DFT results

formula	space group	method	result
lanthanum gallium antimonide (La$_{10}$Ga$_{3}$Sb$_{3}$)	P$\bar{6}$2m	r²SCAN	formation energy from the elements -0.8 eV/atom
intermetallic La$_{2}$MgNi$_{3}$Ga$_{4}$	P$\bar{4}$m2	r²SCAN	single-crystal elastic constant C11 126 GPa; single-crystal elastic constant C12 64.8 GPa; single-crystal elastic constant C13 77.8 GPa; single-crystal elastic constant C33 117 GPa; single-crystal elastic constant C44 46.4 GPa; single-crystal elastic constant C66 18.9 GPa
rubidium cobalt palladium oxide (Rb$_{2}$CoPdO$_{4}$)	Amm2	r2SCAN+U	V$_{zz}$ at the Co nucleus 6.90 ×10²¹ V/m²; asymmetry parameter η of the Co EFG tensor 0.78; modulus of the cobalt nuclear quadrupole coupling e²Qq/h 70.1 MHz; highest ν$_{NQR}$(Co) 14.0 MHz
C$_{6}$H$_{12}$CuN$_{6}$O$_{10}$	P$\bar{1}$	r2SCAN+rVV10 shifted to the HSE06 gap	long-wavelength index of refraction 1.62; high-frequency dielectric constant 2.63; n(589 nm) 1.64; zero-frequency electronic birefringence Δn(0) 0.245; Δn at 589 nm 0.258; V-number 53
intermetallic Y$_{4}$ScIr$_{5}$	P4/mmm	r²SCAN	Bader partial charge averaged over Y sites 1.68 e; Bader partial charge averaged over Sc sites 1.65 e; Bader partial charge averaged over Ir sites -1.68 e
Hg$_{2}$TcO$_{2}$F$_{4}$	C2/m	HSE06	calculated E$_{gap}$ 2.3 eV
C$_{13}$H$_{17}$NOS	P$\bar{1}$	r2SCAN+rVV10	calculated smallest direct band-gap energy E$_{g}$,dir 3.26 eV
intermetallic Mg$_{2}$Pt	I4/mcm	r²SCAN	Pt 5d PDOS per atom integrated over occupied states 9.5; centre of gravity of the occupied Pt 5d states with respect to the Fermi energy -3.59 eV